DFT results

Calculations on the etch step HCl(g) → Cl (on 1 Ti) + H (on 1 O) (HCl splitting its H-Cl bond, starting over Ti and O) on adsorbate-free, TiO$_2$-terminated (001) slab of tetragonal SrTiO$_3$ (surface area of 1.21 nm² per cell) with r²SCAN+rVV10 (remark: not checked against measurements; no saddle was found) yield an activation barrier (from the start of the path) of 0.00 eV.
With PBE0-D3(BJ)/SMD//B3LYP-D4, we obtain for Ge–H bond cleavage in the germanium cluster model GeH(GeH$_3$)(OH)-H by OH⁻ in aqueous solution (with 3 extra explicit water molecules and 1 M etchant, via an associative route) (remark: this method missed its lab check) a Gibbs energy of the reactant complex relative to the separated reactants (25 °C) of 12.0 kJ/mol, a Gibbs energy of the first transition state relative to the separated reactants (Ge-O forms and H transfer, 25 °C) of 41.0 kJ/mol, a Gibbs energy of the first intermediate relative to the separated reactants (adduct, 25 °C) of 35.6 kJ/mol, a Gibbs energy of the second transition state relative to the separated reactants (Ge-H breaks, 25 °C) of 109.7 kJ/mol, a Gibbs energy of the second intermediate relative to the separated reactants (with the bond broken and a new group on the center, 25 °C) of 85.3 kJ/mol and a Gibbs energy of the third transition state relative to the separated reactants (H transfer, 25 °C) of 88.5 kJ/mol.
Calculations on polar orthorhombic (Pca21) Hf$_{0.5}$Zr$_{0.5}$O$_2$ ((111)-oriented film at 0% epitaxial strain, biaxial, one Hf$_{16}$Zr$_{16}$O$_{64}$ special quasirandom structure, uniform switching in which polar layers become spacers and vice versa) with GGA-PBEsol (remark: not checked against measurements; another path to the same state is lower) yield a switching barrier of 85.7 meV per formula unit.
With HSE, we obtain for TaRuB (Pmma) (r2SCAN structure, axes b < c < a) a ballistic conductance per area (across the (001) plane) of 0.181 ×10¹⁵ S/m², a ballistic conductance per area (across the (100) plane) of 0.319 ×10¹⁵ S/m², a ballistic conductance per area (across the (010) plane) of 0.786 ×10¹⁵ S/m², a ballistic conductance per area (across the (110) plane) of 0.761 ×10¹⁵ S/m², a ballistic conductance per area (across the (101) plane) of 0.232 ×10¹⁵ S/m² and a ballistic conductance per area (across the (011) plane) of 0.706 ×10¹⁵ S/m².
Calculations on gaseous BHBr2 (partial pressure 10 Pa in 100 Pa of N$_2$) with unimolecular rate theory on ωB97M(2)//PBE0-D3(BJ) (remark: the same calculation in ωB97M-V missed its lab check on main-group rates) yield a log10 of the total one-step unimolecular decomposition rate in s⁻¹ (100 °C) of -36.0, a log10 of the total one-step unimolecular decomposition rate in s⁻¹ (200 °C) of -25.9, a log10 of the total one-step unimolecular decomposition rate in s⁻¹ (300 °C) of -19.4 and a log10 of the total one-step unimolecular decomposition rate in s⁻¹ (400 °C) of -14.9.
With LAK on r²SCAN geometries, we obtain for an O atom (bonded to 3 Ga; 2.48 Å from the defect) at interstitial H (charge -1; as a hydroxyl; nearest metals Ga at 2.4 Å, Ga at 2.5 Å, Ga at 2.5 Å, Ga at 2.6 Å and Ga at 2.9 Å) in Ga$_2$O$_3$ in the amorphous phase (remark: such values missed their lab check; a learned potential made the glass; metals trap two of the electrons, and in HSE06 such forms are almost never as stable as charge +1; the sign means little, as η is near 1) a quadrupole coupling C_Q of ¹⁷O of -3.92 MHz.
With r²SCAN ΔSCF on HSE06 geometries, we obtain for an O atom (bonded to 2 Si at 1.63 to 1.65 Å with an angle of 121°; 3.4 Å from the defect's centre; 1.8 Å into the Si from the interface) at a Si dangling bond (backed by three Si, a model of the Pb1 centre) (charge 0; spin moment 1 μB; 1.1 Å into the Si from the interface) in a stack of (001)Si/Si$_4$O$_5$N$_2$ structure (remark: atoms' shifts narrowly missed their lab check; one small model of the interface; the mean of any spin-split line; includes this model's interface dipole) a core-level O 1s binding-energy shift (relative to the mean line inside the amorphous Si4O5N2 without the defect) of -1.48 eV.
Calculations on polar orthorhombic (Pca21) Hf0.5Zr0.5O2 with La on 6.25% of the cation sites and compensating vacancies on 1.56% of the O sites (clamped to the polar phase's (001) plane at -3% biaxial strain, in its own lowest orientation, one quasi-random Hf15Zr15La2O63 cell) with DFT-LDA (remark: not checked against measurements) yield a shortest edge of the pseudocubic cell of 4.872 Å, a middle edge of the pseudocubic cell of 5.068 Å and a longest edge of the pseudocubic cell of 5.287 Å.